Computed values

| Formula | Method | Result | experiment |
|---|---|---|---|
| alpha-hafnium | DFT (PBEsol) | elastic constant C33 205.7 GPa; elastic constant C44 51.32 GPa; Poisson's ratio (Hill average) 0.292; longitudinal speed of sound in a polycrystal 3.706 km/s; transverse speed of sound in a polycrystal 2.010 km/s; elastic Debye temperature 240.0 K | C33 196.9 GPa (hcp, single crystal, 298 K, contains 4.1 mass% Zr), C44 55.7 GPa (hcp, 298 K), Poisson's ratio 0.26 (293 K), longitudinal speed of sound 3671 m/s, transverse speed of sound 2000 m/s, or 2 km/s (hcp), Debye temperature 252 K (hex) |
| rutile-type iridium dioxide | r2SCAN meta-GGA | elastic constant C33 668.4 GPa; elastic constant C44 116.5 GPa; Poisson's ratio (Hill average) 0.339 | - |